Calculated properties

InGaSe3 (P6_1, hexagonal), (11-20) face
functional: band alignment (HSE06, as a correction to r2SCAN+rVV10)
remark: about 0.3 eV less on a face of like energy
barrier for holes from CdTe by HSE06 at the most stable face: 0.69 eV